Computed values

Task: estimate the RPBE on r2SCAN geometries result for an extra Na atom in amorphous Mo2C (relaxed from the largest voids, mean over sites) (remark: the same calculation in r2SCAN missed its lab check; a learned potential made the glass; a lower path may be missing; other atoms move most in some hops; single hops understate the barrier to diffusion).
Answer: Em of the easiest single hop 2.02 eV and solution energy at the saddle point of the lowest-barrier hop, relative to bulk Na 5.02 eV

Task: estimate the r²SCAN result for Pt interstitial in a-Mo2C (seeded in the largest open-volume sites and relaxed, site-averaged) (remark: this method missed its lab check; a learned potential made the glass; other atoms move most in some hops; single hops understate the barrier to diffusion).
Answer: Em of the easiest single hop 1.92 eV and solution energy at the saddle point of the lowest-barrier hop, relative to bulk Pt 2.68 eV

Task: estimate the RPBE on r2SCAN geometries result for Zr interstitial in a-Ni50Zr50 (seeded in the largest open-volume sites and relaxed, site-averaged) (remark: the same calculation in r2SCAN missed its lab check; a learned potential made the glass; single hops understate the barrier to diffusion).
Answer: Em of the easiest single hop 1.09 eV

Q: What does RPBE on r2SCAN geometries give for V interstitial in a-TaC (seeded in the largest open-volume sites and relaxed, site-averaged) (remark: the same calculation in r2SCAN missed its lab check; a learned potential made the glass; the glass settled further at some sites; single hops understate the barrier to diffusion)?
A: The Em of the easiest single hop is 1.60 eV.

Q: What does PBEsol on r2SCAN geometries give for Zr interstitial in a-W4N (seeded in the largest open-volume sites and relaxed, site-averaged) (remark: the same calculation in r2SCAN missed its lab check; a learned potential made the glass; other atoms move most in some hops; the glass settled further at some sites; single hops understate the barrier to diffusion)?
A: The Em of the easiest single hop is 2.47 eV and the solution energy at the saddle point of the lowest-barrier hop, relative to bulk Zr is 2.31 eV.

Q: What does PBEsol on r2SCAN geometries give for Bi interstitial in a-Ru50Ti50 (seeded in the largest open-volume sites and relaxed, site-averaged) (remark: the same calculation in r2SCAN missed its lab check; a learned potential made the glass; other atoms move most in some hops; single hops understate the barrier to diffusion)?
A: The Em of the easiest single hop is 0.80 eV.

Q: What does r²SCAN give for an extra Be atom in amorphous W64B20N16 (relaxed from the largest voids, mean over sites) (remark: this method missed its lab check; a learned potential made the glass; single hops understate the barrier to diffusion)?
A: The Em of the easiest single hop is 0.79 eV and the solution energy at the saddle point of the lowest-barrier hop, relative to bulk Be is 0.50 eV.

Task: estimate the r²SCAN result for an extra Nb atom in amorphous W4N (relaxed from the largest voids, mean over sites) (remark: this method missed its lab check; a learned potential made the glass; some hops end in hardly any well; other atoms move most in some hops; single hops understate the barrier to diffusion).
Answer: Em of the easiest single hop 2.69 eV and solution energy at the saddle point of the lowest-barrier hop, relative to bulk Nb 3.02 eV